RPBE run on PdPtSe₂S₂, two-dimensional structure finished: ionization potential (IP) = 5.1 eV
hybrid DFT (HSE06) run on rock salt SnTe [Fm3̄m], (110) face, 4.5 Å thick film finished: ionization potential (IP) = 4.9 eV
revPBE+D3(BJ) run on α-GaN, (101̄0) face, 11.2 Å thick film finished: ionization potential (IP) = 5.5 eV [experimental value: GaN (P63mc): ionisation energy 7.5 eV (p-type; sum of electron affinity and band gap)]
DFT (r2SCAN) run on scheelite-type NaReO₄, (001) face, 8.7 Å thick film finished: ionization potential (IP) = 8.4 eV
PBE+D3 run on rhombohedral Bi₂Te₃ [R3̄m], two-dimensional structure, 1 ML finished: ionization potential (IP) = 5.4 eV [experimental value: Bi2Te3 (R-3m): ionisation energy 5.3 eV (photoemission threshold)]
DFT (LDA) run on monoclinic HfSSe [C2/m], two-dimensional structure, 5L finished: ionization potential (IP) = 5.9 eV
DFT-PBEsol run on HfSe₂, two-dimensional structure finished: ionization potential (IP) = 5.5 eV
DFT (LDA) run on rhombohedral GaSbSe₂Te [R3m], two-dimensional structure, 1 ML (remark: doubtful) finished: ionization potential (IP) = 5.5 eV